Simulation summary

A Ga atom (neighbours O at 1.84, 1.90, 1.91, 1.97 and 2.15 Å; nearest metal Zn at 2.93 Å) in a-InGaZnO₄ cooled at a rate of 270 × 10¹² K/s (non-defective cell, melt-quench realization 3) was studied in r2SCAN ΔSCF (remark: not checked against measurements; a learned potential made the glass), where its Ga 2p core-level binding energy shift relative to the Ga average in the defect-free film equals -0.19 eV.
Within r2SCAN + transition-state theory, H interstitial in an amorphous Ga-Zn mixed oxide (Ga:Zn = 5:1 by moles of metal) (174-atom supercell, sample 8) (remark: a learned potential made the glass; not checked against measurements) is found to have a kinetic isotope effect for diffusion, D_H/D_D, at 100 °C of 1.3, a kinetic isotope effect for diffusion, D_H/D_D, at 200 °C of 1.3, a kinetic isotope effect for diffusion, D_H/D_D, at 300 °C of 1.3 and a kinetic isotope effect for diffusion, D_H/D_D, at 400 °C of 1.3.
Within r2SCAN ΔSCF on r2SCAN+rVV10 geometries, an Al atom (in C2H6Al; bonded to 2 C, and to 3 N of the surface) of the adsorbed product of the step N-H* + AlMe3 → N-AlMe2* + CH4 on β-Si₃N₄ (0001) facet functionalized with NH₂ at 6.0/nm² and NH at 6.0/nm² (at a coverage of 0.67/nm²) (remark: not checked against measurements; the product may have lower forms) is found to have a core-level shift (CLS) of Al 2p3/2 relative to aluminum coordinated to 3 C in the free AlMe3 molecule of -2.66 eV, an initial-state part of the Al 2p3/2 shift (relative to Al bonded to 3 C in gaseous AlMe3) of -1.12 eV and a final-state (screening) part of the Al 2p3/2 shift (relative to Al bonded to 3 C in gaseous AlMe3) of -1.54 eV.
Within rev-vdW-DF2//r2SCAN+rVV10, CpH adsorbed on α-cristobalite SiO2(101) with 4.9 single silanols per nm² (coverage 0.61 per nm², intact) (remark: the same calculation in r2SCAN+rVV10 missed its lab check) is found to have an adsorption energy (negative if bound) of -0.49 eV.